{"compound": "bare (001) surface of monoclinic HfO2", "system": "surface Hf atom (bonded to 5 O and H; 0.9 Å below the adsorbate-free surface's top heavy atom) beside intact adsorbed GeH4, surface coverage 0.95 nm⁻²", "method": "r²SCAN ΔSCF on r²SCAN+rVV10 geometries", "remark": "its lab check passed, but had no case like this; the surface is metastable, as it has a lower form; at best metastable, as a reacted form is lower; less sure for a transition metal in a compound", "core-level Hf 4f7/2 binding-energy shift (relative to the substrate's own line) [eV]": 0.01, "initial-state part of the Hf 4f7/2 shift (relative to the substrate's own line) [eV]": -0.11, "final-state (screening) part of the Hf 4f7/2 shift (relative to the substrate's own line) [eV]": 0.12}